[Ce(C2H6O2)(H2O)6]³⁺(aq), distorted square antiprismatic, doublet, ligand bound by 2 alcohol OH, protonated at coordinated alcohol O ×2; ligand, in any protonation state: ethylene glycol by ωB97M-V/SMD//B3LYP-D4 with no outer waters → lowest Wiberg bond order from Ce to the ligand's alcohol OH 0.29, highest Wiberg bond order from Ce to the ligand's alcohol OH 0.31, lowest Wiberg bond order from Ce to water 0.31, highest Wiberg bond order from Ce to water 0.33